Computed values

r2SCAN meta-GGA run on orthorhombic YAs5O14 (space group Pnma, orthorhombic) finished: bulk modulus = 46 GPa
DFT (PBEsol) run on tetragonal Y4Pd3Al16 (space group P4/mmm, tetragonal) finished: formation energy = -0.58 eV per atom